Task: estimate the DFT-r2SCAN result for the S–vacancy pair moving on the O sublattice in α-quartz SiO2 (neutral) (remark: At the highest saddle the closed shell isn't the lowest electronic state).
Answer: migration energy (E_m) parallel to [0 0 1] 5.04 eV, highest saddle-point energy for solute jumps 4.12 eV and upper bound on the 3D migration barrier 5.31 eV

Task: estimate the RPA+ on HSE06's orbitals result for N interstitial migration in hexagonal La2O3 (-3 charge state) (remark: this method missed its lab check).
Answer: migration barrier in the (0 0 1) plane 1.50 eV

Q: What does DFT-HSE06 give for the La–vacancy pair moving on the B sublattice in zinc blende BN (-3 charge state)?
A: The 3D migration energy barrier E_m is 5.13 eV.

Q: What does DFT-r2SCAN give for Be migration by the interstitial mechanism in CdTe in F-43m (zinc-blende, charge +2)?
A: The 3D migration energy barrier E_m is 0.75 eV.